Calculated properties

Calculations on TaWB2 (Amm2) with r2SCAN meta-GGA yield an interband ε2 averaged over 800–2500 nm of 32. With r2SCAN meta-GGA, we obtain for NbMo2Si6 (C222) a G-modulus of 164 GPa, a modulus of elasticity of 390 GPa, a Poisson's ratio of 0.19, a crystallographic density Dx of 6.11 g/cc, a bulk modulus of 207 GPa and a universal elastic anisotropy index of 0.03. Calculations on ScCo5 (F-43m) with r2SCAN+SOC yield a Sc orbital magnetic moment (spin quantization axis along a) of -0.014 μB. With r2SCAN meta-GGA, we obtain for Ag8Au2Sn (C2/m) an absorption cross section per unit volume of a small sphere in water from 400 to 700 nm of 28 μm²/μm³ and an absorption cross section per unit volume of a small sphere in water from 700 to 1350 nm of 1.8 μm²/μm³.